Calculated properties

Q: What does HSE06 ΔSCF on r2SCAN geometries give for a substitutional Si impurity at the In site next to a P-on-In antisite ($\mathrm{Si_{In}}$–$\mathrm{P_{In}}$) in cubic InP [F-43m, no. 216] (charge +1, atom: In with 4 P at 2.54 to 2.64 Å, 4.1 Å from the defect) (remark: such values missed their lab check, which had only other elements; one k-point can split like atoms by about 0.3 eV)?
A: The In 3d binding energy shift with respect to the pristine bulk is 0.47 eV.

Task: estimate the PBEsol on rescaled r2SCAN geometries result for an unsupported 0.64-nm-thick nanosheet with (110) faces, made of AlNb$_3$ [Pm-3n, no. 223] (7 atomic planes, both surfaces ending in Nb 0.92 Å above the adjacent Al plane as cut) (remark: not checked against measurements).
Answer: E − E$_{bulk}$ per atom (0 K, μ of excess atoms set to that of metallic Al) 0.723 eV per atom and excess energy per unit nominal surface area at 0 K with metallic aluminum as the reference for surplus atoms 2.15 J m-2

Task: estimate the r2SCAN on HSE06 geometries result for a substitutional vanadium impurity at the Si site in β-Si$_3$N$_4$ (charge 0, spin 1/2, about Cs symmetry, nucleus: V with 4 N at 1.84 to 1.87 Å, part of the defect and with the most spin) (remark: not checked against measurements).
Answer: ⁵¹V nuclear quadrupole coupling constant (NQCC) 5.45 MHz

Q: What does PBEsol on HSE06 geometries give for interstitial vanadium next to a substitutional Au dopant in Si-I (charge -1, spin 3/2, about C3v symmetry, nucleus: Si with 4 Si at 2.32 to 2.36 Å, 4.81 Å from the atom with the most spin, mean of 3 alike) (remark: sensitive to the k-mesh; the isotropic part lacks core polarization)?
A: The ²⁹Si isotropic hf coupling (A$_{xx}$ + A$_{yy}$ + A$_{zz}$)/3 is -17.0 MHz and the axial spin-dipolar term b of the ²⁹Si A-tensor (A∥ = a$_{iso}$ + 2b) is -0.64 MHz.

Q: What does r2SCAN on HSE06 geometries give for interstitial Ru ($\mathrm{Ru_{i}}$) in alpha-Al$_2$O$_3$ [R-3c, no. 167] (charge +3, spin 1/2, about C1 symmetry, nucleus: Al with 6 O at 1.80 to 2.12 Å, 3.49 Å from the atom with the most spin)?
A: The ²⁷Al nuclear quadrupole coupling constant (NQCC) is 2.96 MHz and the Voronoi spin population of the atom is 0.003 electrons.

Task: estimate the PBEsol result for Sn_5 adsorbed on the (2×1) O/Mo(110) surface with 0.50 ML O in triply coordinated sites (most favorable adsorption geometry found, cluster unreacted with the surface) (remark: the same calculation in r2SCAN+rVV10 missed its lab check; a larger cell may hold a lower, longer shape; the program warned about an electronic state; a cluster changed between flat and heaped in this method).
Answer: binding energy per atom relative to free atoms (positive = bound) 3.68 eV

Q: What does HSE06 give for interstitial O atom in the vicinity of the a-ZrO$_2$/a-Al$_2$O$_3$ interface (in amorphous Al$_2$O$_3$, 2.6 Å away from interface 2, relaxed coordination 2 × Al + 1 × O in charge state +2 and 3 × Al in charge state -2) (remark: one site in one model; this method missed its lab check)?
A: The +2/0 trap level above the valence band edge of amorphous ZrO$_2$ is 1.17 eV, the E$_{CBM}$(a-ZrO$_2$) − ε(+2/0) is 3.89 eV, the +2/0 trap level above the valence band edge of amorphous Al$_2$O$_3$ is 0.86 eV and the E$_{CBM}$(a-Al$_2$O$_3$) − ε(+2/0) is 4.58 eV.

Q: What does r2SCAN on r2SCAN+rVV10 geometries give for 2H-stacked WSe$_2$ (P63/mmc) in which vanadium substitutes for 4.17% of the tungsten atoms (impurity density 6.7×10²⁰ cm⁻³) (layered bulk, ordered array of neutral dopants, undoped r2SCAN+rVV10 cell) (remark: the same calculation in HSE06 missed its lab check)?
A: The effect of spin-orbit interaction on the optical effective mass m*$_{opt}$ (pure host, rigid bands, equal hole count) is -11 %.

Task: estimate the RPBE ΔSCF on r2SCAN+rVV10 geometries result for an O atom (in O3Ru; bonded to Ru) of the adsorbed product of the step RuO4 → RuO3* + O* on Ir(111) (clean surface) (coverage = 0.98/nm2) (remark: its lab check passed, but had no case like this; the product may have lower forms).
Answer: E$_B$(O 1s) (E$_F$ = 0, calibrated to one experimental line) 529.40 eV

Q: What does HSE06 on r2SCAN geometries give for a Zn atom (bonded to 4 O at 1.93 to 2.02 Å) (the lower in coupling of 2 such) in amorphous In-Ga-Zn oxide (In:Ga:Zn = 3:2:1) (defect-free, quenched sample 7) (remark: such values missed their lab check; a learned potential made the glass)?
A: The nuclear quadrupole coupling constant C_Q of ⁶⁷Zn is 19.0 MHz.

Task: estimate the rev-vdW-DF2 result for Al(CH$_3$)Cl$_2$ on Al-terminated ZrAl$_3$(110) with the ZrAl₃-type (D0₂₃) structure (remark: this method missed its lab check on binding energies).
Answer: Gibbs adsorption energy within the harmonic approximation at 200 °C and 10 Pa -0.63 eV, Gibbs adsorption energy within the harmonic approximation at 300 °C and 10 Pa -0.37 eV and Gibbs adsorption energy within the harmonic approximation at 400 °C and 10 Pa -0.11 eV

Q: What does PBE0-D3(BJ)//ωB97X-D3(BJ) give for the reactant complex of the gas-phase ligand exchange In(CH3)F2 + Al(CH3)3 → In(CH3)2F + Al(CH3)2F (singlet) (remark: not checked against measurements)?
A: The ΔH(298 K) relative to separated reactants is -32.2 kJ mol⁻¹.

Q: What does HSE06 (partly with r2SCAN force constants) + T-matrix and Boltzmann transport give for a substitutional Fe impurity at the B site ($\mathrm{Fe_{B}}$) in cubic BN (defect conc. 1E20/cm3, q = -2, 3 unpaired e⁻, excl. free-carrier scattering) (remark: the same calculation in r2SCAN missed its lab check on dopants that give free carriers; the defect's scattering is probably a little low; leaves out scattering by the defect's spin or reorientation; from a small supercell, whose images affect the defect strongly)?
A: The mean phonon scattering rate at 3 THz due solely to defect-induced IFC changes is 0.16 ns⁻¹, the mean phonon scattering rate at 4 THz due solely to defect-induced IFC changes is 0.52 ns⁻¹, the mean phonon scattering rate at 6 THz due solely to defect-induced IFC changes is 3.1 ns⁻¹, the mean phonon scattering rate at 8 THz due solely to defect-induced IFC changes is 14 ns⁻¹, the mean phonon scattering rate at 12 THz due solely to defect-induced IFC changes is 240 ns⁻¹ and the mean phonon scattering rate at 16 THz due solely to defect-induced IFC changes is 170 ns⁻¹.

Task: estimate the r2SCAN+rVV10 on rev-vdW-DF2 geometries result for an ordered monolayer of the phosphonic acid C2H7O3P (R-PO(OH)2 → RPO3H* + H*, R = ethyl, H* on a surface anion) on adsorbate-free rutile-type SnO$_2$(110) (4.66 molecules/nm², 2 per cell) (remark: this kind of calculation missed its lab check; sensitive to the slab's thickness; such changes were mostly too negative; not every molecule is bonded to the surface).
Answer: change in work function after coating, taken as the vacuum-level step with band bending neglected -2.07 eV

Q: What does rev-vdW-DF2//r2SCAN+rVV10 give for the etch step (*O)SiF3 + HF(g) + H2O(g) → *OH + H2O(g) + SiF4(g) (HF breaking the last Si-O back bond, with H2O as the proton's relay; once the site has reacted with 2 HF) on α-cristobalite SiO2(101) with 4.9 single silanols per nm² (1.63 nm² cell) (remark: r2SCAN+rVV10 missed its lab check on barriers)?
A: The E(TS) − E(adsorbed state) is 0.98 eV, the E$_{TS}$ relative to the separated reactants is -0.31 eV, the transition-state energy relative to the adsorbed products is 0.69 eV and the effective activation energy E$_a$,eff (largest uphill climb from any state to a later one, desorption included) is 1.15 eV.

Q: What does r2SCAN+rVV10 give for zinc blende AlN with B on 4.17% of the cation sites and Lu on 4.17% of the cation sites (stress-free, one quasi-random Al44B2Lu2N48 cell) (remark: not checked against measurements)?
A: The energy referenced to the wurtzite polymorph is 53.7 meV per formula unit.

Q: What does PBEsol give for (Be, Hf)-codoped w-GaN with Be on 4.17% and Hf on 4.17% of cation sites (no applied stress, one SQS realization with cell contents Ga$_{44}$Be$_2$Hf$_2$N$_{48}$, uniformly poled (one domain)) (remark: not checked against measurements)?
A: The elastic modulus C11 is 331 GPa, the elastic modulus C12 is 128 GPa, the elastic modulus C13 is 98 GPa, the elastic modulus C33 is 359 GPa and the elastic modulus C44 is 88 GPa.

Q: What does HSE06 ΔSCF give for a Si atom (bonded to 1 O at 1.66 Å and 3 Si at 2.41 to 2.47 Å; 1.4 Å from the defect's centre; 0.6 Å into the Si from the interface) at an O vacancy (charge 0; 0.1 Å into the Si from the interface) in a stack of Si2N2O on Si(001) (remark: atoms' shifts narrowly missed their lab check; one small model of the interface; the frozen core made Si's shifts 12% too large in test molecules)?
A: The Si 2p BE shift vs. the same atom without the defect is -0.52 eV.

Task: estimate the PBEsol ΔSCF on r2SCAN+rVV10 geometries result for a C atom (in C6H18N3O3Ti; bonded to 2 H, N and O) of the adsorbed product of the step O-Ti(NMe2)3* + O3 → O-Ti(NMe2)2(NMeCH2-OOOH)* (earlier: Ti(NMe2)4 binds at O-H and loses NMe2 as HNMe2) on hydroxylated anatase TiO$_2$(001) at a terminal OH coverage of 4.7 nm⁻² (coverage = 0.78/nm2) (remark: not checked against measurements; the real surface's full reconstruction is left out; the product may have lower forms).
Answer: C 1s binding energy shift with respect to C bonded to 3 H and N in gaseous tetrakis(dimethylamido)titanium, average of 8 such atoms 1.13 eV

Q: What does r2SCAN ΔSCF on r2SCAN+rVV10 geometries give for an N atom (bonded to 2 C, and to Si of the surface) of intact adsorbed pyridine on clean 4H-SiC(11-20) surface (coverage = 0.93/nm2)?
A: The E$_B$(N 1s) (adsorbate-free surface E$_{vac}$ = 0, calibrated to one experimental line) is 402.92 eV.

Task: estimate the G0W0@ωB97X-D3(BJ)//ωB97X-D3(BJ) result for gaseous BCl(NMe3) (name: chloro(trimethylamine)boron) (remark: not checked against measurements).
Answer: BE of occupied level 11 (levels counted from the highest, degeneracies grouped) 21.3 eV, BE of occupied level 12 (levels counted from the highest, degeneracies grouped) 24.1 eV, BE of occupied level 13 (levels counted from the highest, degeneracies grouped) 24.6 eV and BE of occupied level 14 (levels counted from the highest, degeneracies grouped) 30.3 eV

Q: What does r2SCAN give for a substitutional Si impurity at the La site next to a substitutional Al impurity at the La site ($\mathrm{Si_{La}}$–$\mathrm{Al_{La}}$) in hexagonal La$_2$O$_3$ [P-3m1, no. 164] (charge -1, C1 symmetry, atom: the defect's Si, with 3 O as neighbours) (remark: the structure may be metastable in r2SCAN)?
A: The single-atom spring constant k$_{max}$ along the stiffest direction with all other atoms clamped is 26.4 eV/Å², the self-force constant along the middle principal axis with the rest of the lattice frozen is 23.1 eV/Å² and the on-site IFC (softest axis, other atoms fixed) is 15.4 eV/Å².

Task: estimate the HSE06 result for a substitutional Re impurity at the Zn site ($\mathrm{Re_{Zn}}$) in SnZn$_2$O$_4$ [P4$_1$22, no. 91] (substitutional site 4a, coordination number 6 with O ligands, mean bond length at the site 2.13 Å).
Answer: nearest-neighbour Re–O distance, charge state +4 1.84 Å, rhenium displacement from the lattice site in the +4 charge state 0.02 Å, nearest-neighbour Re–O distance, charge state +3 1.89 Å, rhenium displacement from the lattice site in the +3 charge state 0.04 Å, nearest-neighbour Re–O distance, charge state +2 2.00 Å and rhenium displacement from the lattice site in the +2 charge state 0.08 Å

Task: estimate the PBEsol on HSE06 geometries result for interstitial Cu next to a substitutional Si impurity at the Hf site ($\mathrm{Cu_{i}}$–$\mathrm{Si_{Hf}}$) in m-HfO$_2$ (charge +2, spin 1/2, about C1 symmetry, nucleus: Si with 5 O at 1.65 to 1.84 Å and 1 Cu at 2.52 Å, part of the defect, 2.52 Å from the atom with the most spin).
Answer: Voronoi spin population of the atom -0.004 electrons

Q: What does HSE06 give for a substitutional Zn impurity at the Ga site next to a substitutional Mg impurity at the Ga site ($\mathrm{Zn_{Ga}}$–$\mathrm{Mg_{Ga}}$) in wurtzite GaN [P6$_3$mc, no. 186] (charge -1, spin 1/2, about C1 symmetry, nucleus: Mg with 4 N at 2.01 to 2.10 Å, part of the defect, 2.1 Å from the atom with the most spin) (remark: the isotropic part lacks core polarization)?
A: The ²⁵Mg Fermi contact term a$_{iso}$ is 2.97 MHz and the axial component b of the ²⁵Mg hyperfine tensor (A$_∥$ = A$_{iso}$ + 2b) is -1.36 MHz.

Task: estimate the r2SCAN+rVV10 on rev-vdW-DF2 geometries result for an ordered monolayer of the thiol C11H25NS (R-SH → RS* + ½ H2, R = 11-aminoundecyl) on unmodified rhodium (111) (remark: not checked against measurements; a small difference, which magnifies errors).
Answer: grafting energy per additional molecule between grafting densities of 4.02 and 4.60 nm⁻² (negative = favourable) -2.6 eV and grafting energy per additional molecule between grafting densities of 4.60 and 5.36 nm⁻² (negative = favourable) -1.9 eV

Q: What does r2SCAN give for an O atom (bonded to 1 In, 1 Ga and 1 Zn; 3.05 Å from the defect) at interstitial H (charge -1; as a hydroxyl; nearest metals Zn at 2.4 Å, In at 2.5 Å, Zn at 2.6 Å, Zn at 3.0 Å and In at 3.0 Å) in amorphous In-Ga-Zn oxide (In:Ga:Zn = 2:1:2) (remark: not checked against measurements; a learned potential made the glass; it may ionize in a larger cell; metals trap two of the electrons, and in HSE06 such forms are almost never as stable as charge +1; includes a lasting rearrangement of the glass; without the cell's charged background, about 0.2 eV higher per unit of positive charge; with the core hole its sign may differ)?
A: The initial-state ΔBE(O 1s) vs. the O mean in the defect-free film is -0.16 eV and the initial-state O 1s core-level binding energy shift relative to the same atom in the defect-free structure is 0.09 eV.

Task: estimate the rev-vdW-DF2 result for the reaction 5 Ti(C6H6)2(g) + 12 SiHCl3(g) → Ti5Si3(s) + 10 C6H6(g) + 9 SiCl4(g) + 6 H2(g) (remark: this method missed its lab check, putting depositions too far uphill).
Answer: E$_{elec}$(products) − E$_{elec}$(reactants) -5.61 eV, Gibbs free energy of reaction at 200 °C and 1 bar partial pressure of each gas -9.68 eV, Gibbs free energy of reaction at 300 °C and 1 bar partial pressure of each gas -10.49 eV and Gibbs free energy of reaction at 400 °C and 1 bar partial pressure of each gas -11.30 eV

Task: estimate the PBEsol (partly with r2SCAN force constants) + T-matrix and Boltzmann transport result for a substitutional Sc impurity at the In site ($\mathrm{Sc_{In}}$) in bixbyite In$_2$O$_3$ (In site with C2 symmetry, charge state +2, free-carrier scattering neglected, defect concentration 1 × 10²⁰ cm⁻³) (remark: the same calculation in r2SCAN missed its lab check on dopants that give free carriers).
Answer: lattice thermal conductivity at 300 K with defect scattering from the mass difference only 12.4 W/(m·K)

Task: estimate the PBEsol ΔSCF on r2SCAN+rVV10 geometries result for a C atom (bonded to H and 2 C, and to Al and Ru of the surface; one of 2 alike) of intact adsorbed RuCp2 on bare RuAl(110) (coverage 1.00 per nm²) (remark: not checked against measurements; partly dissociated, with a bond stretched by over 18%; at best metastable, as a reacted form is lower).
Answer: C 1s core-level shift relative to C bonded to H, 2 C and Ru in gas-phase RuCp2 (adsorbate-free surface's work function added) -0.87 eV

Task: estimate the r2SCAN ΔSCF on r2SCAN+rVV10 geometries result for a surface Ge atom (bonded to 2 Ge, and to Mo of the adsorbate; 0.1 Å below the adsorbate-free surface's top heavy atom) beside the adsorbed product of the step MoO2Cl* → MoO2* + Cl* (earlier: MoO2Cl2 dissociates at its bond to Cl) on pristine p(2×2)-reconstructed Ge(100) with buckled dimers (coverage = 0.78/nm2) (remark: its lab check passed, but had no case like this; a 3p hole stands in for the 3d one; the product may have lower forms).
Answer: E$_B$(Ge 3d5/2) (adsorbate-free surface E$_{vac}$ = 0, calibrated to one experimental line) 33.73 eV, Ge 3d5/2 CLS relative to the substrate component -0.07 eV, Ge 3d5/2 BE shift from the substrate line (initial-state part only) -0.09 eV and Ge 3d5/2 final-state shift vs. the substrate line 0.02 eV

Q: What does HSE06 on r2SCAN geometries give for an added Mn atom in a-Si$_2$N$_2$O (q = 0, cell-to-cell mean) (remark: not checked against measurements; a learned potential made the glass; charge or spin leaves the guest in some cells; an electronic state is unsure; the guest binds to a flaw of the glass in some cells; the glass settles at the lowest site, which raises the barrier)?
A: The diffusion barrier for 10 Å of travel starting at the global-minimum site is 3.03 eV.